DFT results

Crystal  Symmetry  System  Method  Remark  Result
wurtzite AlN  #186  Ru atom occupying an Al lattice site, charge -2, spin 3/2, about C3v symmetry, nucleus: N with 4 Al at 1.88 to 1.90 Å, 3.35 Å from the atom with the most spin  PBEsol on HSE06 geometries  -  a$_{iso}$(¹⁴N) 1.56 MHz; ¹⁴N dipolar HFCC A$_{dip}$ (A∥ = A$_{iso}$ + 2A_dip) 0.27 MHz; quadrupolar coupling constant C$_{Q}$ for nitrogen-14 -0.09 MHz; atomic spin population (Voronoi partitioning) 0.017 electrons
cubic Y2O3  Ia-3  F on O's site next to N on O's site, charge -1, spin 1/2, about C1 symmetry, nucleus: N with 4 Y at 2.22 to 2.29 Å, part of the defect, 4.83 Å from the atom with the most spin  PBEsol on HSE06 geometries  this charge is never the stable one  a$_{iso}$(¹⁴N) 0.52 MHz; ¹⁴N dipolar HFCC A$_{dip}$ (A∥ = A$_{iso}$ + 2A_dip) 0.03 MHz; quadrupolar coupling constant C$_{Q}$ for nitrogen-14 -0.54 MHz; atomic spin population (Voronoi partitioning) 0.000 electrons
wurtzite GaN  #186  complex of a Ca atom occupying a Ga lattice site and a vacancy on the N sublattice, charge +1, spin 1/2, about Cs symmetry, nucleus: N with 4 Ga at 1.90 to 1.97 Å, 1.9 Å from the atom with the most spin, mean of 2 alike  HSE  -  a$_{iso}$(¹⁴N) 6.81 MHz; ¹⁴N dipolar HFCC A$_{dip}$ (A∥ = A$_{iso}$ + 2A_dip) 1.71 MHz; quadrupolar coupling constant C$_{Q}$ for nitrogen-14 0.77 MHz; EFG asymmetry parameter η 0.44; atomic spin population (Voronoi partitioning) 0.033 electrons; PAW-sphere s spin population of the atom 0.003 electrons
monoclinic HfO$_{2}$  #14  complex of a N atom occupying an O lattice site and a Nb atom occupying a Hf lattice site, charge +1, spin 1/2, on the O site with 3 Hf at a mean 2.08 Å, about C1 symmetry, nucleus: N with 1 Nb at 2.01 Å and 2 Hf at 2.17 to 2.23 Å, part of the defect and with the most spin  r2SCAN on HSE06 geometries  this charge is never the stable one; in a test radical the isotropic part was over 25% off the all-electron value  a$_{iso}$(¹⁴N) 42.6 MHz; ¹⁴N dipolar HFCC A$_{dip}$ (A∥ = A$_{iso}$ + 2A_dip) 35.8 MHz